We ran r²SCAN on an Ag substitutional on Sr (Ag_Sr) (8-fold site) in Sr₃Sn₂O₇ (Cmcm, No. 63) (1 in 6) and found that its ΔE_sub is 7.4 eV.

We ran r²SCAN+SOC on the (010) face of Sr₂PtZn (P2₁/m, No. 11) (6.6 Å film) (remark: doubtful: it includes the strain energy of another functional's geometry) and found that its E_surf is 0.7 J/m^2.

When Li substituting for Au (8-fold site) in MgAu6 (P4/mmm) (1 in 24) is calculated with PET-OMat-S (machine-learned potential), the ΔE_sub is -0.9 eV.

When Cd₃Tl₂Sb₃ (P1̄, No. 2) is calculated with r²SCAN, the cell parameter a is 4.933 Å, the b lattice parameter is 9.094 Å and the unit-cell edge length c is 12.03 Å.

We ran HSE06 on Ca3ZnN (Pm-3m) and found that its heat of formation is -0.5 eV atom⁻¹.

We ran HSE06 on the (110) surface of CrIrAl2 (Fm-3m) (8.5 Å film) and found that its calculated band gap is 0.0 eV.

When the (110) surface of Cu2HgGeSe2Te2 (Fmm2) (8.9 Å film) is calculated with r²SCAN, the E_surf is 0.4 J/m^2.

When In₇NP₆ (Cm, No. 8) is calculated with mBEEF, the calculated largest gap near EF is 0.203 eV and the calculated energy gap between occupied and unoccupied states is 0.203 eV.

We ran MACE-MPA-0 (machine-learned potential) on a neutral Al-on-Co antisite defect (Al_Co) (next to 7 Al and 1 Ti) in TiCo₆Al₅ (Cmmm, No. 65) (36-atom cell, from the pure elements) and found that its defect formation energy is 1.6 eV.

When the (010) surface of PtPdSi2 (P21/m) (3.6 Å film) is calculated with r²SCAN+rVV10, the E_vac − EF is 5.1 eV.

We ran PBEsol on KGaH₂ (Cmcm, No. 63) and found that its θD from the mean sound velocity is 277.3 K.

When a (010)-oriented film of sodium gallate (about 7 Å thick) is calculated with r²SCAN, the calculated minimum direct band gap is 3.018 eV.

We ran rMGGAC on a neutral O interstitial defect (Oᵢ) in RbNaSe (P4/nmm, No. 129) (24-atom cell) and found that its calculated largest gap near EF is 3.020 eV and its calculated energy gap between occupied and unoccupied states is 3.020 eV.

We ran PET-OMat-S (machine-learned potential) on Ge substituting for Al in InAlS2 (Ima2) (1 in 8) and found that its ΔE_sub is 2.7 eV.

We ran optPBE-vdW on TaSnPt₂Se₈ (Pm, No. 6) and found that its heat of formation is -0.4 eV atom⁻¹.

When a (001)-oriented film of VRh (about 13 Å thick (on the ordered crystal's own axes)) is calculated with r²SCAN, the DOS within ~0.2 eV of EF is 0.925 states/eV per atom.

When a Lu substitutional on La (Lu_La) in LaCuO₃ (R3̄c, No. 167) (1 in 8) is calculated with r²SCAN, the ΔE_sub is 0.8 eV.

We ran PBEsol+DMFT on Co substituting for Be in BeTe (F-43m) (1 in 16) and found that its max. long-lived d moment (PM state) is 2.820 μ_B and its largest instantaneous d-electron local moment is 2.863 μ_B.

When a Ge substitutional on Bi (Ge_Bi) (6-fold site) in SrBi₂TiO₆ (R3, No. 146) (1 in 6) is calculated with HSE06, the calculated largest gap near EF is 1.179 eV, the calculated energy gap between occupied and unoccupied states is 1.179 eV, the net spin magnetisation per cell is 1 μ_B and the maximum site-projected spin moment is 0.182 μ_B.

We ran r²SCAN on the (010) face of BaLa₅Sb₆ (C2/m, No. 12) (20.8 Å film) and found that its calculated band gap is 0.0 eV.

When Ni3PtSi8 (Pm-3m) is calculated with PBEsol, the calculated band gap is 0.0 eV.

When YSc₃Sb₃Te (Amm2, No. 38) is calculated with SG4 (remark: doubtful: it includes the strain energy of another functional's geometry), the energy relative to the composition-weighted average of Sc₄Sb₃Te and Y₄Sb₃Te in their Cmmm forms is 11.10 meV/atom.

We ran r²SCAN+rVV10 on the (100) surface of SrCaNb2O6 (I-42m) (5.6 Å film) and found that its DOS within ~0.2 eV of EF is 0.562 states/eV per atom.

When a Si substitutional on Ga (Si_Ga) in Ca₂AuGa (Fm3̄m, No. 225) (1 in 8) is calculated with PBEsol, the ΔE_sub is 0.1 eV.